Simulation summary

a shorted capacitor of polar (Pca21) Hf0.5Zr0.5O2 (111) between Ru(0001) electrodes, 6 cation planes thick, ordered alloy, hcp Ru strained to fit the film, abrupt single-domain model, polarization counted from cubic fluorite, with 1/2 O removed and 1/2 F added for each outermost cation at its top interface, polarized away from the top interface | RPBE on r2SCAN+rVV10 geometries (remark: the same calculation in HSE06 missed its lab check) | E_C − E_F at the interface that the polarisation points away from: 1.41 eV | electron barrier Φ_e at the interface with positive bound polarization charge: 1.83 eV | E_F − E_V at the interface that the polarisation points away from: 2.71 eV | hole Schottky barrier height with polarization pointing toward the interface: 2.29 eV
a shorted capacitor of monoclinic (P21/c) Hf0.5Zr0.5O2 (001) between Mo(110) electrodes, 8 cation planes thick, ordered alloy, clamped to the polar phase's lattice, twofold axis a along the polar phase's long axis, bcc Mo strained to fit the film, abrupt single-domain model | PBEsol on r2SCAN+rVV10 geometries (remark: the same calculation in HSE06 missed its lab check) | Schottky barrier for electrons, averaged over the two electrodes: 0.84 eV | Φ_Bp (mean of top and bottom interfaces): 2.95 eV